Simulation summary

formula & symmetry & case & functional & remark & surface energy per unit area [J m-2] \\
\hline
(010) orthorhombic Ti$_{2}$NbAl surface & Cmcm & - & r2SCAN & - & 2.19 \\
(001) tetragonal Ba$_{4}$Hf$_{3}$S$_{10}$ surface & I4/mmm & - & r2SCAN+rVV10 & - & 0.46 \\
Lu2Co3Al & R-3m & (01-15) surface & r2SCAN & - & 1.65 \\
(01$\bar{1}$2) rhombohedral Cu$_{17}$Sn$_{2}$ surface & R$\bar{3}$m & - & r2SCAN & - & 1.32 \\
(100) orthorhombic RhRuO$_{4}$ surface & Cmmm & - & r2SCAN & - & 1.29 \\
(061) orthorhombic NbWB surface & Cmcm & - & r2SCAN & - & 3.57 \\
(110) cubic Cu$_{15}$Sn$_{4}$ surface & I$\bar{4}$3d & - & r2SCAN & - & 1.16 \\
(111) cubic NiGaSn surface & F$\bar{4}$3m & non-spin-polarized & r2SCAN+rVV10 & - & 1.22 \\
(001) monoclinic Cd$_{2}$Si$_{2}$BiP$_{3}$ surface & C2 & - & r2SCAN+rVV10 & may be polar & 0.79 \\
Cu(CO)(HSO4) & P21/c & (10-1) surface & r2SCAN+rVV10 & - & 0.19 \\
(170) orthorhombic CsDyZnO$_{3}$ surface & Cmcm & - & r2SCAN & perhaps lowered by a distortion & 0.46 \\
(110) tetragonal Ag$_{2}$CuSbSe$_{4}$ surface & I$\bar{4}$2m & - & r2SCAN+rVV10 & - & 0.38 \\
(101) orthorhombic CaAu surface & Cmcm & - & r2SCAN & - & 0.70 \\
Sc4Ni3Rh & Pmmm & (010) surface, no spin & r2SCAN & - & 1.52 \\
(111) monoclinic HfTeO$_{5}$ surface & Cc & - & r2SCAN+rVV10 & - & 1.23 \\
(20$\bar{2}$1) Hf$_{2}$InC MAX phase surface & - & - & PBEsol & - & 2.12 \\
(221) orthorhombic Ta$_{3}$Al surface & Cmcm & - & LDA & - & 2.59 \\
(011) orthorhombic Sc$_{3}$S surface & Cmcm & - & r2SCAN+rVV10 & - & 1.29 \\
(10$\bar{1}$1) rhombohedral Ni$_{2}$PdSi$_{4}$ surface & R$\bar{3}$m & non-spin-polarized & r2SCAN & - & 1.52 \\
(310) cubic NaPaO$_{3}$ surface & Pm$\bar{3}$m & - & r2SCAN & perhaps lowered by a distortion & 0.96 \\
(211) tetragonal BiGa$_{15}$Te$_{8}$Se$_{32}$ surface & I$\bar{4}$ & - & r2SCAN & - & 0.28 \\
(001) orthorhombic Cu$_{2}$ZnSnSe$_{2}$S$_{2}$ surface & Fmm2 & - & r2SCAN & may be polar & 0.87 \\
(001) orthorhombic CaPtCd$_{2}$ surface & Cmcm & - & r2SCAN & - & 0.89 \\
Y2Zr3Ge4 & Pnma & (101) surface & r2SCAN+rVV10 & - & 1.67 \\
Hf5Si4 & P41212 & (001) surface & r2SCAN & - & 2.18 \\
(100) orthorhombic RbCdAuS$_{2}$ surface & Pcca & - & r2SCAN & - & 0.27 \\
(0001) trigonal AlGeTe$_{3}$ surface & P$\bar{3}$1m & - & r2SCAN+D4 & - & 0.11 \\
(11$\bar{1}$) monoclinic Bi$_{14}$Mo$_{5}$O$_{36}$ surface & C2 & - & r2SCAN & may be polar & 0.54 \\
(10$\bar{1}$1) hexagonal Sc$_{2}$SbTe surface & P6$_{3}$/mmc & - & r2SCAN & - & 0.81 \\
(110) cubic Si$_{15}$AsF$_{64}$ surface & P$\bar{4}$3m & - & r2SCAN+rVV10 & - & 0.08 \\
MnFeAl & P63/mmc & (11-24) surface & r2SCAN & perhaps lowered by a distortion & 1.91 \\
Bi15PdSc16S48 & P1 & (001) surface & r2SCAN & - & 0.49 \\